TaIrCo4 (F-43m), +1.5% biaxial strain in the (001) plane | MACE-MPA-0 (machine-learned potential) | strain energy: 6.773 meV per atom | average in-plane normal stress (+ tensile, − compressive): 5.681 GPa
TiSn3S6Se2 (C2), +1.6% biaxial strain in the (100) plane | PBEsol | strain energy: 1.831 meV per atom | average in-plane normal stress (+ tensile, − compressive): 0.826 GPa
η-Sn$_{4}$Au (Ccce, #68), [010]–[001] shear strain: +3% | MACE-MPA-0 (machine-learned potential) | strain energy: -0.271 meV per atom | σ$_{shear}$: -0.078 GPa
Y$_{4}$N$_{2}$STe$_{2}$ (C2/m, #12), [001] axis strained uniaxially by -0.8% | PBEsol | strain energy: 0.165 meV per atom | σ (uniaxial, tension positive): -0.206 GPa
2H-MoTe2 (P63/mmc), +2.25% shear strain between [1-100] and [0001] | r2SCAN+rVV10 | strain energy: 0.732 meV per atom | σ$_{shear}$: 0.394 GPa
ordered Mg$_{1.5}$Zn$_{0.5}$Au (Cmmm, #65), uniaxial ε_[010] = -3%, ε$_{⊥}$ = 0 | SevenNet-l3i5 (machine-learned potential) | strain energy: 4.752 meV per atom | σ (uniaxial, tension positive): -2.970 GPa
TiAu4 (Pnma), +1.5% biaxial strain in the (001) plane | EAM (force field) | strain energy: 3.751 meV per atom | average in-plane normal stress (+ tensile, − compressive): 2.324 GPa
ordered Hg$_{0.6}$Zn$_{0.4}$Se (Cm, #8), [100] axis strained uniaxially by +2% | vdW-DF2 | strain energy: 1.752 meV per atom | σ (uniaxial, tension positive): 0.960 GPa
orthorhombic inverse perovskite Sr$_{3}$SiO, biaxially strained by -2.4% in the (001) plane | MACE-MPA-0 (machine-learned potential) | strain energy: 9.336 meV per atom | average in-plane normal stress (+ tensile, − compressive): -2.522 GPa
MoS$_{2}$ (molybdenum disulfide) (P$\bar{6}$m2, #187), biaxially strained by +1.5% in the (0001) plane | rev-vdW-DF2 | strain energy: 6.624 meV per atom | average in-plane normal stress (+ tensile, − compressive): 3.763 GPa
BiAuTe (C2/c, #15), biaxially strained by +0.8% in the (001) plane | r2SCAN+D3(BJ)-ATM | strain energy: 0.971 meV per atom | average in-plane normal stress (+ tensile, − compressive): 0.662 GPa
Al$_{2}$InSc$_{3}$N$_{6}$ (Amm2, #38), uniaxial ε_[010] = +2.4%, ε$_{⊥}$ = 0 | r2SCAN | strain energy: 5.915 meV per atom | σ (uniaxial, tension positive): 7.409 GPa
HfBaSb$_{2}$O$_{8}$ (C2/m, #12), biaxially strained by -0.75% in the (001) plane | r2SCAN | strain energy: 0.786 meV per atom | average in-plane normal stress (+ tensile, − compressive): -0.774 GPa
CsAgS3 (C2/c), +2% biaxial strain in the (001) plane | r2SCAN | strain energy: 1.353 meV per atom | average in-plane normal stress (+ tensile, − compressive): 0.420 GPa
Bi3As5Te6 (Pm), -1% biaxial strain in the (001) plane | N12 | strain energy: 1.214 meV per atom | average in-plane normal stress (+ tensile, − compressive): -0.628 GPa
PdFe$_{2}$Ti$_{3}$ (P4/mmm, #123), biaxially strained by +1% in the (001) plane | MACE-MPA-0 (machine-learned potential) | strain energy: 0.935 meV per atom | average in-plane normal stress (+ tensile, − compressive): 1.044 GPa